DFT results

r2SCAN predicts that Cl2Co3O10Se4 (space group C2/m) has an E_f of -0.92 eV atom⁻¹.

r2SCAN gives the Li-Rh-In compound Li2RhIn (space group F-43m) an E_f of -0.41 eV atom⁻¹.

PBE predicts that HoCr2B6 (space group Immm) has an E_f of -0.58 eV atom⁻¹.

r2SCAN gives the Na-Ca-Al compound NaCaAl4 (space group Pmma) an E_f of -0.17 eV atom⁻¹.